Within PBEsol, LiAgRuH6 [P-6m2] is found to have a density of states within about 0.2 eV of the Fermi level of 0.319 states/eV per atom.